Computed values

formula; space group; case; theory; remark; electron affinity χ [eV]
Ca2ZnO3; Cmc21; (100) surface, 11.2 Å film; HSE12s; -; 1.01
InGa4Sb5; I-4; (100) surface, 4.9 Å film; HISS+SOC; -; 4.23
Sb2S3; P21/c; sheet, 4 layers; rVV10; -; 4.34
Ba4SbTe2Cl; I4/mmm, no. 139; (1 0 0) surface plane, thickness t = 3.4 Å; DFT (PBEsol); -; 2.17
InGaWO6; P-42_1m, no. 113; (1 0 0) surface plane, thickness t = 7.0 Å; DFT (PBEsol); doubtful: the cells may differ in a second way, such as a distortion that only some of them made, so their differences needn't come from the stated change; 5.25
RbAlSbH; R3m; (11-20) surface, 4.4 Å film; HSE06 hybrid DFT; -; 1.74
Mg2Al2Se5; P-3m1; sheet, 2 layers; mTASK; -; 1.89
KPdH; Cmcm; (100) surface, 5.4 Å film; DFT (PBEsol); -; 1.92